Calculated properties

Task: estimate the r²SCAN result for Rb2CdPu3O12 (space group P1).
Answer: nearest neighbours (Pu–O) 1.83 Å, nearest neighbours (Cd–O) 2.24 Å and nearest neighbours (Rb–O) 2.97 Å